We ran r2SCAN on Cr2N3V3 (I4/mmm) and found that its volume is 9.8 Å³/atom.
When AlIrMn3(001) surface (P2_12_12_1) is calculated with r2SCAN, the surface energy is 2.00 J/m2.
We ran r2SCAN on In3N5Ti2 (P1) and found that its volume is 13.9 Å³/atom.
When Ti2SnO5 (P21/c) is calculated with r²SCAN+rVV10, the density is 4.94 g/cm³, the energy above competing phases is 32 meV/atom and the cohesive energy is 6.31 eV/atom.
When B2 AuMg (Pm-3m) is calculated with r2SCAN, the bulk modulus is 93 GPa.
When AsLi2S4Sc3(01-18) surface (R-3m) is calculated with r2SCAN, the surface energy is 0.51 J/m2.
We ran r2SCAN on MnNi4Sc (F-43m) and found that its volume is 12.7 Å³/atom.
When Ba2Ge2Sr (P2_1/c) is calculated with r2SCAN, the formation energy is -0.65 eV/atom.
When Ni2O8P2Sr (R-3) is calculated with r²SCAN+U, the magnetic moment is 0.00 μB/atom.
When CrO4SeSn (P1) is calculated with r²SCAN+U+rVV10, the volume is 14.2 Å³/atom.
We ran r²SCAN+rVV10 on Ag3Cl6Ru (P2/m) (remark: the magnetic order is undecided) and found that its largest atomic moment is 0.69 μB, its magnetisation is 0.05 T, its size of the spin polarisation at Fermi level is 51 % and its lead of parallel spins over the best other order is 0.0 meV per magnetic atom.
When Fe3Sn7 (Im-3m) (ISPIN = 1) is calculated with r2SCAN, the volume is 19.3 Å³/atom.